We ran r²SCAN on La$_{2}$RhPd$_{4}$Sb$_{3}$ (P-4m2) and found that its reflectance (450 nm) is 40 %, its reflectance (550 nm) is 45 %, its reflectance (633 nm) is 47 % and its reflectance (650 nm) is 49 %. We ran r²SCAN on Ni3Ge (P63/mmc) and found that its formation energy is -0.2 eV/atom. Experiment gives Ni3Ge (Pm-3m) a formation enthalpy of -117 kJ/mol, or -0.303 eV/atom. We ran r²SCAN on Y$_{2}$Rh$_{5}$Zn$_{2}$Sb (P4/mbm) and found that its interband ε2 (3 eV) is 11 and its interband ε2 (5 eV) is 11. We ran r²SCAN on Y$_{2}$PdAg$_{6}$ (C2/m) and found that its mean Bader charge (Y) is 1.69 e, its mean Bader charge (Pd) is -0.92 e and its mean Bader charge (Ag) is -0.41 e.